When neutral interstitial boron in lanthanum yttrium copper antimonide LaYCu$_2$Sb$_4$ (P4mm, No. 99) (32-atom cell) is calculated with DFT-PBEsol, the largest displacement of a host atom is 0.304 Å.

We ran DFT-PBEsol on neutral interstitial lithium in lanthanum yttrium oxide LaYO$_3$ (P3m1, No. 156) (30-atom cell) and found that its largest displacement of a host atom is 0.354 Å.

When a neutral oxygen self-interstitial in SiO$_2$ (P6$_3$22, No. 182) (36-atom cell) is calculated with DFT-PBE, the largest displacement of a host atom is 0.304 Å.

When neutral interstitial hydrogen in zirconium tantalum niobium nitride ZrTaNb$_2$N$_4$ (P-6m2, No. 187) (32-atom cell) is calculated with DFT-r2SCAN, the largest displacement of a host atom is 0.029 Å.

We ran DFT-PBE on a neutral Si interstitial in SiGe (Pmma) (32-atom cell) and found that its largest displacement of a host atom is 0.116 Å.

We ran DFT-PBE on a neutral antimony self-interstitial in LiSbSe$_2$ (P2$_1$/m, No. 11) (32-atom cell) and found that its largest displacement of a host atom is 3.461 Å.

When a neutral oxygen self-interstitial in ordered LiTa$_{0.5}$Nb$_{0.5}$O$_3$ (R3, No. 146) (40-atom cell) is calculated with DFT-PBEsol, the largest displacement of a host atom is 0.784 Å.

When a neutral sulfur monovacancy (next to 2 Sn) in strontium tin sulfide SrSnS$_3$ (Pnma, No. 62) (40-atom cell) is calculated with DFT-r2SCAN, the largest displacement of a host atom is 0.803 Å.

When a neutral Cu interstitial in InAs (Imm2) (under +2.25% of biaxial strain in the (110) plane, 32-atom cell) is calculated with DFT-PBE, the largest displacement of a host atom is 0.116 Å.

We ran DFT-r2SCAN on a neutral iron self-interstitial in FeSbO$_4$ (F222, No. 22) (36-atom cell) and found that its largest displacement of a host atom is 0.715 Å.

We ran DFT-PBE on a neutral O interstitial in Ga3PAs2 (P3m1) (under -0.75% of biaxial strain in the (0001) plane ({111} on the underlying cubic axes), 24-atom cell) and found that its largest displacement of a host atom is 0.474 Å.

When a neutral germanium self-interstitial in SnGe$_2$O$_6$ (C2, No. 5) (36-atom cell) is calculated with DFT-r2SCAN, the largest displacement of a host atom is 1.542 Å.